DFT results

r2SCAN+rVV10 predicts that charge-compensated Gd-doped tetragonal ZrO2 (P42/nmc) with Gd on 6.25% of cation sites and vacancies on 1.56% of O sites (clamped to the polar phase's (111) plane at +1% biaxial strain, in its own lowest orientation, one quasi-random Zr30Gd2O63 cell) (remark: not checked against measurements) has a shortest pseudocubic lattice parameter of 5.117 Å, an intermediate pseudocubic lattice parameter of 5.128 Å and a largest pseudocubic lattice parameter of 5.227 Å.
r²SCAN gives an extra Al atom in densified amorphous SiO2 (charge 0, mean over cells) (remark: the glass is a bond-switching model) a Bader charge on the aluminum (Al) atom at the migration transition state of 0.45 e, a total spin moment at the transition state (TS) of the hop of 1 Bohr magnetons, a distance from Al to its nearest atom at the transition state of migration of 2.26 Å and a saddle-point strain energy of the amorphous network during migration of 0.89 eV.
r²SCAN gives interstitial-type H defect in an electrode/dielectric/electrode stack of W(110) and amorphous Al2O3 (8.7 Å from the electrode's outer plane at interface 1, in the amorphous Al2O3, 8.8×10¹³ per cm²) (remark: one site in one model) a q at E_F of the electrode of -1 e and a d_min of the H atom (bond to Al) of 1.65 Å.
DD-PBE0 on HSE06 geometries predicts that interstitial Ru in diamond cubic Si [Fd-3m] (charge 0, spin 1, about Td symmetry) has a N↑ − N↓ summed over all Ru atoms of 0.93 electrons and a N↑ − N↓ summed over all Si atoms of 1.07 electrons.